In$_{2}$AlP$_{2}$Sb(010) [Imm2, no. 44], film 6.4 angstroms in thickness | r2SCAN+D4 (remark: doubtful: it includes the strain energy of another functional's geometry) | surface energy σ 0.81 J m⁻²
Cd$_{5}$Se$_{4}$Te(100) [I-4m2, no. 119], film 6.7 angstroms in thickness | GGA-PBE | surface energy σ 0.27 J m⁻²
VBGe$_{2}$(11-20) [P3m1, no. 156], film 3.6 angstroms in thickness | PET-MAD-S 1.6 (machine-learned potential) | surface energy σ 0.62 J m⁻²
hafnium(III) nitride (HfN) [P6$_{3}$/mmc, no. 194], (10-10) facet, film 5.5 angstroms in thickness | GGA-PBE | surface energy σ 1.93 J m⁻²
Ni$_{3}$Fe(100) [I4/mmm, no. 139], film 7.1 angstroms in thickness | GGA-PBE | surface energy σ 2.28 J m⁻²
Ti$_{2}$PtPdSi$_{2}$(100) [Pmn2$_{1}$, no. 31], film 7.6 angstroms in thickness | GGA-PBE | surface energy σ 2.21 J m⁻²
ZrTiSi$_{2}$(100) [Pmn2$_{1}$, no. 31], film 7.4 angstroms in thickness | GGA-PBEsol | surface energy σ 2.08 J m⁻²
CoCu(11-20) [P-6m2, no. 187], film 7.4 angstroms in thickness | r²SCAN (remark: doubtful: it includes the strain energy of another functional's geometry) | surface energy σ 2.17 J m⁻²
WZ aluminium arsenide(10-10), film 3.5 angstroms in thickness | GGA-PBE | surface energy σ 0.52 J m⁻²
Hf2TiN3 [Immm], (001) surface, 18.7 Å film | GGA-PBEsol | surface energy σ 3.16 J m⁻²
In$_{2}$Al$_{3}$P$_{5}$(100) [Imm2, no. 44], film 6.0 angstroms in thickness | GGA-PBEsol | surface energy σ 0.91 J m⁻²
GaAlN$_{2}$(100) [P-4m2, no. 115], film 14.1 angstroms in thickness | SevenNet-0 (machine-learned potential) | surface energy σ 1.91 J m⁻²